Calculated properties

Formula	System	Method	Remark	log10 of the equilibrium fractional coverage by the intact molecule at 400 °C, ignoring reactions
a-SiO2 slab with 4.1 surface OH per nm²	MoCl5 adsorbed on a full inhibitor layer of dichlorodimethylsilane (bound by SiMe2Cl2 + H* → SiC2H6Cl* + HCl; 2.8 per nm²), 1.45 nm² cell, gas at 10 Pa	transition-state theory on optB88-vdW//r²SCAN+rVV10	not checked against measurements; one patch of a glass that a learned potential made; the slab has a lower form; with estimated vibrations	-8.4